First-principles data

| formula | space group | case | theory | remark | ionization potential (IP) [eV] | experiment |
|---|---|---|---|---|---|---|
| Sb4Se3Te3 | Cm | sheet, 2 layers | r2SCAN+D3(BJ) | doubtful | 5.15 | - |
| triclinic PdSe6I2 | P-1 | two-dimensional crystal, 1 ML | EV93 | - | 5.34 | - |
| double perovskite Sr2LuBiO6 | - | (010) slab, film thickness 11.9 Å | r²SCAN | - | 5.76 | - |
| orthorhombic InGa4As4Sb | Imm2 | (100) slab, film thickness 8.3 Å | r2SCAN+D3(BJ) | - | 4.92 | - |
| tetragonal Na2AgCl3 | I4/mmm | (110) slab, film thickness 11.1 Å | WC | - | 5.43 | - |
| Mg2MnCl6 | - | two-dimensional crystal | PBEsol | - | 6.23 | - |
| orthorhombic ordered Cd0.5Zn0.5S | Pmn21 | (100) slab, film thickness 5.9 Å | r²SCAN | - | 6.33 | - |
| Pb4SnSSe4 | I4/m | (100) surface, 19.1 Å film | HSE06 | - | 4.71 | - |
| monoclinic InAl5As6 | C2 | (100) slab, film thickness 18.3 Å | HSE06 | - | 5.73 | - |
| LaAgOSe | P4/nmm | (100) surface, 6.1 Å film | LDA | - | 3.88 | - |
| tetragonal ordered BaSe0.5Te0.5 | P4/mmm | (110) slab, film thickness 16.9 Å | HSE06 | - | 4.84 | - |
| monoclinic Ga5AlN3Sb3 | Cm | (010) slab, film thickness 5.6 Å | PBEsol | - | 4.98 | - |
| HgSe | Pmn21 | (100) surface, 3.9 Å film | PBEsol | - | 4.99 | HgSe (F-43m): ionisation energy = 5.8 eV (photoelectric threshold) |
| stannite copper cadmium germanium sulfide | - | (100) slab, film thickness 13.6 Å | HSE06 | - | 6.53 | - |
| CsHSe | P21/m | (110) surface, 10.8 Å film | r²SCAN | - | 4.42 | - |
| Sc2S3 | C2/c | (010) surface, 10.8 Å film | PBEsol | - | 5.81 | - |
| hexagonal LaPdP | P63/mmc | (11-20) slab, film thickness 8.5 Å | HISS | - | 3.41 | - |
| monoclinic Ba2ZnNAs | P21/m | (010) slab, film thickness 6.2 Å | PBEsol | - | 3.09 | - |
| Cs2TeI4 | I4/mmm | (101) surface, 12.9 Å film | WC | - | 4.88 | - |
| tetragonal RaAgPoF | P4/nmm | (100) slab, film thickness 4.7 Å | N12 | - | 3.40 | - |
| orthorhombic germanium disulfide | Fdd2 | (010) slab, film thickness 9.4 Å | PBEsol | - | 6.25 | - |
| monoclinic TlInSe | C2/m | (100) slab, film thickness 5.4 Å | LDA | - | 4.27 | - |
| monoclinic In4NP2As | Cm | (010) slab, film thickness 10.1 Å | r2SCAN+rVV10 | - | 5.26 | - |
| MnTa2F12 | - | neutral fluorine vacancy (site 6 of 6) in a sheet, 30-atom supercell | optB88-vdW | - | 5.41 | - |
| monoclinic aluminum monotelluride | C2/m | two-dimensional crystal, 2 monolayers | HSE06@PBE | - | 5.30 | - |
| rhombohedral InSbO3 | R3m | (11-20) slab, film thickness 11.9 Å | HSE06 | doubtful: the cells may differ in a second way, such as a distortion that only some of them made, so their differences needn't come from the stated change | 7.49 | - |
| tetragonal MgZrN2 | I41/amd | (101) slab, film thickness 4.0 Å | TM | - | 4.21 | - |
| rhombohedral ordered In0.875Ga0.125Se | R3m | two-dimensional crystal, 2 monolayers | r2SCAN+D3(BJ) | doubtful | 5.94 | - |
| trigonal ZrGe2O6 | P-31m | (10-10) slab, film thickness 12.7 Å | r2SCAN+rVV10 | - | 7.47 | - |
| LiBa2CuP2 | P-6m2 | (11-20) surface, 10.7 Å film | r²SCAN | - | 3.02 | - |
| monoclinic RbCl2F | Cm | (010) slab, film thickness 4.6 Å | r²SCAN | - | 6.90 | - |
| orthorhombic strontium zinc oxide | Pnma | (100) slab, film thickness 11.6 Å | LDA | - | 4.85 | - |